First-principles data

According to r²SCAN, La6RhSn2 (P-62m) has a 5d orbital population per La atom (occupied states) of 2.2, an occupied La 5d band centre relative to EF of -1.44 eV, a 4f orbital population per La atom (occupied states) of 0.1, an occupied La 4f band centre relative to EF of -1.19 eV, a 4d orbital population per Rh atom (occupied states) of 8.3 and an occupied Rh 4d band centre relative to EF of -2.51 eV.
At the r²SCAN level, ThHfN2Se (P2_1/m) shows a 2p orbital population per N atom (occupied states) of 4.0, an occupied N 2p band center relative to the valence band maximum of -2.31 eV, a 4p orbital population per Se atom (occupied states) of 4.7 and an occupied Se 4p band center relative to the valence band maximum of -1.73 eV.
At the r²SCAN level, Ba2Sn (Fm-3m) shows a 5p orbital population per Ba atom (occupied states) of 6.0, an occupied Ba 5p band center relative to the valence band maximum of -14.18 eV, a 5s orbital population per Sn atom (occupied states) of 1.7, an occupied Sn 5s band center relative to the valence band maximum of -6.10 eV, a 5p orbital population per Sn atom (occupied states) of 4.5 and an occupied Sn 5p band center relative to the valence band maximum of -0.74 eV.
At the r²SCAN level, Yb5Ni4Sn10 (P4/mbm) shows a 5d orbital population per Yb atom (occupied states) of 2.0, an occupied Yb 5d band centre relative to EF of -3.58 eV, a 4f orbital population per Yb atom (occupied states) of 13.7, an occupied Yb 4f band centre relative to EF of -0.30 eV, a 3d orbital population per Ni atom (occupied states) of 8.9 and an occupied Ni 3d band centre relative to EF of -2.01 eV.